compound  system  theory  remark  result
4H polytype of SiC (P6₃mc) with boron substituted for 2.08% of its carbon atoms (1.0×10²¹ dopants per cm³)  r2SCAN cell dimensions of the dopant-free crystal, periodic neutral dopants, k site 4-fold coordinated by Si, local point group 3m, spin-orbit effects excluded  HSE06 on r2SCAN geometries  not checked against measurements; another form is close in energy, and other methods may prefer it; its carriers are neither clearly free nor bound; the valence band edge is ill-defined  calculated ⟨E⟩ − E_v of the minority-spin impurity band in the bandgap 0.19 eV; calculated bottom of the in-gap minority-spin impurity band, measured from the valence band maximum 0.03 eV; calculated highest energy of the dopant-induced gap band in the minority spin channel with respect to the VBM 0.40 eV; electron filling of the in-gap impurity band (minority spin) 50 %; B character of the minority-spin in-gap impurity band 19 %; contribution of the atoms neighboring B to the minority-spin in-gap impurity band 18 %
GaN (P63mc) with Cd on 6.25% of the Ga sites (2.7×10²¹ cm⁻³)  periodic array of neutral dopants, at the undoped r2SCAN lattice, no spin-orbit coupling  DFT-r2SCAN  not checked against measurements; its carriers are neither clearly free nor bound; the valence band edge is ill-defined  calculated ⟨E⟩ − E_v of the minority-spin impurity band in the bandgap 0.35 eV; calculated bottom of the in-gap minority-spin impurity band, measured from the valence band maximum -0.05 eV; calculated highest energy of the dopant-induced gap band in the minority spin channel with respect to the VBM 0.62 eV; electron filling of the in-gap impurity band (minority spin) 18 %; Cd character of the minority-spin in-gap impurity band 16 %; contribution of the atoms neighboring Cd to the minority-spin in-gap impurity band 63 %
N-doped 3C-SiC (F-43m, 4.5×10²⁰ cm⁻³, 0.926% of Si sites substituted)  ordered doping, neutral 3m-symmetry centers, lattice parameters constrained to undoped r2SCAN values, excluding spin-orbit coupling  LAK on r2SCAN geometries  not checked against measurements  calculated ⟨E⟩ − E_v of the minority-spin impurity band in the bandgap 0.43 eV; calculated bottom of the in-gap minority-spin impurity band, measured from the valence band maximum 0.39 eV; calculated highest energy of the dopant-induced gap band in the minority spin channel with respect to the VBM 0.49 eV; electron filling of the in-gap impurity band (minority spin) 100 %; N character of the minority-spin in-gap impurity band 23 %; contribution of the atoms neighboring N to the minority-spin in-gap impurity band 23 %
diamond (space group Fd-3m) doped with 0.781 at.% substitutional nitrogen on carbon sites (1.4×10²¹ atoms/cm³)  ordered doping, neutral 3m-symmetry centers, lattice parameters constrained to undoped r2SCAN values, excluding spin-orbit coupling  LAK on r2SCAN geometries  not checked against measurements  calculated ⟨E⟩ − E_v of the minority-spin impurity band in the bandgap 4.44 eV; calculated bottom of the in-gap minority-spin impurity band, measured from the valence band maximum 4.12 eV; calculated highest energy of the dopant-induced gap band in the minority spin channel with respect to the VBM 4.66 eV; electron filling of the in-gap impurity band (minority spin) 0.0 %; N character of the minority-spin in-gap impurity band 17 %; contribution of the atoms neighboring N to the minority-spin in-gap impurity band 40 %
2H-WSe2 (P63/mmc) with N on 2.08% of the Se sites (6.7×10²⁰ cm⁻³)  bulk layered crystal, periodic array of neutral dopants, at the undoped r2SCAN+rVV10 lattice, no spin-orbit coupling  TASK on r2SCAN+rVV10 geometries  not checked against measurements; its carriers are neither clearly free nor bound; the valence band edge is ill-defined  calculated ⟨E⟩ − E_v of the minority-spin impurity band in the bandgap 0.09 eV; calculated bottom of the in-gap minority-spin impurity band, measured from the valence band maximum -0.03 eV; calculated highest energy of the dopant-induced gap band in the minority spin channel with respect to the VBM 0.27 eV; electron filling of the in-gap impurity band (minority spin) 26 %; N character of the minority-spin in-gap impurity band 12 %; contribution of the atoms neighboring N to the minority-spin in-gap impurity band 16 %
3C-SiC:N (F-43m, [N] = 3.0×10²¹ cm⁻³, 6.25% of Si sites)  ordered doping, neutral 3m-symmetry centers, lattice parameters constrained to undoped r2SCAN values, excluding spin-orbit coupling  DFT-r2SCAN  not checked against measurements; the valence band edge is ill-defined  calculated ⟨E⟩ − E_v of the minority-spin impurity band in the bandgap 0.31 eV; calculated bottom of the in-gap minority-spin impurity band, measured from the valence band maximum -0.12 eV; calculated highest energy of the dopant-induced gap band in the minority spin channel with respect to the VBM 0.75 eV; electron filling of the in-gap impurity band (minority spin) 100 %; N character of the minority-spin in-gap impurity band 25 %; contribution of the atoms neighboring N to the minority-spin in-gap impurity band 27 %
4H polytype of SiC (P6₃mc) with boron substituted for 6.25% of its carbon atoms (3.0×10²¹ dopants per cm³)  r2SCAN cell dimensions of the dopant-free crystal, periodic neutral dopants, k site 4-fold coordinated by Si, local point group 3m, spin-orbit effects excluded  HSE06 on r2SCAN geometries  not checked against measurements; another form is close in energy, and other methods may prefer it; its carriers are neither clearly free nor bound; the valence band edge is ill-defined  calculated ⟨E⟩ − E_v of the minority-spin impurity band in the bandgap 0.65 eV; calculated bottom of the in-gap minority-spin impurity band, measured from the valence band maximum -0.31 eV; calculated highest energy of the dopant-induced gap band in the minority spin channel with respect to the VBM 1.33 eV; electron filling of the in-gap impurity band (minority spin) 22 %; B character of the minority-spin in-gap impurity band 28 %; contribution of the atoms neighboring B to the minority-spin in-gap impurity band 29 %
InP (F-43m) with C on 3.7% of the In sites (7.3×10²⁰ cm⁻³)  periodic array of neutral dopants, at the undoped r2SCAN+rVV10 lattice, site symmetry 3m, no spin-orbit coupling  TASK on r2SCAN geometries  not checked against measurements; another form is close in energy, and other methods may prefer it  calculated ⟨E⟩ − E_v of the minority-spin impurity band in the bandgap 1.30 eV; calculated bottom of the in-gap minority-spin impurity band, measured from the valence band maximum 0.98 eV; calculated highest energy of the dopant-induced gap band in the minority spin channel with respect to the VBM 1.42 eV; electron filling of the in-gap impurity band (minority spin) 0.0 %; C character of the minority-spin in-gap impurity band 27 %; contribution of the atoms neighboring C to the minority-spin in-gap impurity band 18 %
nitrogen-doped 2H-MoSe2 (P63/mmc) at a doping level of 5.0×10²⁰ atoms/cm³ (1.56% Se-site substitution)  bulk layered host at its undoped r2SCAN+rVV10 lattice constants, regularly spaced neutral dopants, without spin-orbit effects  TASK on r2SCAN+rVV10 geometries  not checked against measurements; its carriers are neither clearly free nor bound; the valence band edge is ill-defined  calculated ⟨E⟩ − E_v of the minority-spin impurity band in the bandgap 0.16 eV; calculated bottom of the in-gap minority-spin impurity band, measured from the valence band maximum 0.11 eV; calculated highest energy of the dopant-induced gap band in the minority spin channel with respect to the VBM 0.25 eV; electron filling of the in-gap impurity band (minority spin) 9 %; N character of the minority-spin in-gap impurity band 11 %; contribution of the atoms neighboring N to the minority-spin in-gap impurity band 15 %
3C-SiC (F-43m) with B on 1.56% of the C sites (7.6×10²⁰ cm⁻³)  periodic array of neutral dopants, at the undoped r2SCAN lattice, no spin-orbit coupling  TASK on r2SCAN geometries  not checked against measurements; its carriers are neither clearly free nor bound; the valence band edge is ill-defined  calculated ⟨E⟩ − E_v of the minority-spin impurity band in the bandgap 0.23 eV; calculated bottom of the in-gap minority-spin impurity band, measured from the valence band maximum 0.03 eV; calculated highest energy of the dopant-induced gap band in the minority spin channel with respect to the VBM 0.36 eV; electron filling of the in-gap impurity band (minority spin) 52 %; B character of the minority-spin in-gap impurity band 17 %; contribution of the atoms neighboring B to the minority-spin in-gap impurity band 17 %